Calculated properties

monoclinic La₄GeBiTe₂ (space group P2/m, monoclinic), substitutional indium on the bismuth site, 1 in every 4 substituted; DFT (PBEsol); substitution energy E_sub 1.83 eV
rhombohedral KTlCl₂ (space group R3m, rhombohedral), substitutional barium on the potassium site, 1 in every 7 substituted; DFT (r2SCAN); substitution energy E_sub -0.78 eV
orthorhombic LiH₂AsOF₆ (space group Imma, orthorhombic), substitutional silver on the lithium site, 1 in every 4 substituted; hybrid DFT (HSE06); substitution energy E_sub 3.90 eV
D022 TaAl3 (space group I4/mmm), Pb substituting for Al (site 1 of 2), 1 in 27; DFT (PBEsol); substitution energy E_sub 2.55 eV
tetragonal RuRhNiAl₃ (space group P4mm, tetragonal), substitutional germanium on the aluminum site (next to 6 Al, 4 Ni and 4 Ru), 1 in every 12 substituted; PET-OMat-S (machine-learned potential); substitution energy E_sub 0.87 eV
Ra2CuPoO6 (space group Fm-3m), Sb substituting for Po, 1 in 4; PET-MAD-S 1.6 (machine-learned potential); substitution energy E_sub -2.52 eV
trigonal GdNiZn (space group P31m, trigonal), substitutional silver on the nickel site (9-fold site), 1 in every 9 substituted; hybrid DFT (HSE06) (remark: doubtful: it includes the strain energy of another functional's geometry); substitution energy E_sub 0.46 eV
tetragonal KFeFCl₂ (space group P4/mmm, tetragonal), substitutional bromine on the fluorine site, 1 in every 6 substituted; DFT (r2SCAN); substitution energy E_sub 3.14 eV
rhombohedral NiO (nickel oxide) (space group R3̄m, rhombohedral), substitutional rhenium on the nickel site, 1 in every 14 substituted; DFT (PBEsol); substitution energy E_sub 2.47 eV
orthorhombic ZnSiO₃ (zinc metasilicate) (space group Ibam, orthorhombic), substitutional tin on the silicon site, 1 in every 12 substituted; hybrid DFT (HSE06) (remark: doubtful: it includes the strain energy of another functional's geometry); substitution energy E_sub 5.19 eV
TaP (space group I41md), Mn substituting for Ta, 1 in 18; PET-OMat-S (machine-learned potential); substitution energy E_sub 1.58 eV
delafossite ScCuO2 (space group R-3m), Mn substituting for Sc, 1 in 13; hybrid DFT (HSE06) (remark: doubtful: it includes the strain energy of another functional's geometry); substitution energy E_sub 5.16 eV